## 1T-SnSe₂
B3LYP results
remark: it relaxed far from the starting structure
formation energy: -0.30 eV/atom
expt.: formation enthalpy = -124.7 kJ/mol (298 K)

## C40 TaSi₂ (space group P6₄22)
optB88-vdW results
formation energy: -0.34 eV/atom
expt.: formation enthalpy = -28.5 kcal/mol, or -0.412 eV/atom (hexagonal, 298 K)

## OsO₄ (space group C2/c)
r2SCAN+D3 results
formation energy: -1.02 eV/atom
expt.: formation enthalpy = -385 kJ/mol (298 K)

## PbCl2-type SnCl₂
DFT (PBE) results
formation energy: -1.05 eV/atom
expt.: formation enthalpy = -325.1 kJ/mol (298 K)

## Mn5Si3-type Zr₅Si₃ (space group P6₃/mcm)
HSE06+D3 results
formation energy: -1.01 eV/atom
expt.: formation enthalpy = -138 kcal/mol (298 K)

## PdTe2 (space group P-3m1)
rVV10 results
formation energy: -0.28 eV/atom
expt.: formation enthalpy = -75.75 kJ/mol (298.15 K, solution calorimetry)

## As2O5 (space group P212121)
DFT (PBEsol) results
formation energy: -1.17 eV/atom
expt.: formation enthalpy = -924.9 kJ/mol, or -1.369 eV/atom

## Eu₃S₄ (space group I4̄3d)
DFT (PBEsol) results
formation energy: -2.06 eV/atom

## TiB (space group Pnma)
MACE-MPA-0 (a learned potential that was trained on PBE), at its own relaxed structure and not DFT's results
formation energy: -0.85 eV/atom
expt.: formation enthalpy = -160.2 kJ/mol, or -0.8302 eV/atom (orthorhombic, 298 K)

## B1 LiCl
r2SCAN+D3 results
formation energy: -2.14 eV/atom
expt.: formation enthalpy = -408.4 kJ/mol (cubic, 298 K)

## AlB2-type TaB₂
revPBE+D3 results
formation energy: -0.78 eV/atom
expt.: formation enthalpy = -52 kcal/mol (AlB2 type, 298 K)

## Ba₅In₄Te₄S₇ (space group Imm2)
DFT (PBEsol) results
formation energy: -1.32 eV/atom